crystal  space group  functional  remark  top zone-centre optical mode [1/cm]
AgAl3CoPt  No. 139  PET-OMat-S (machine-learned potential)  without LO-TO splitting  325
Co4Fe3Ni5  No. 123  MACE-MPA-0 (machine-learned potential)  without LO-TO splitting  258
AgCu4Ni2Ru  No. 166  SevenNet-0 (machine-learned potential)  without LO-TO splitting  215
La2Co2ZnCd  P-3m1  MACE-MPA-0 (machine-learned potential)  without LO-TO splitting  213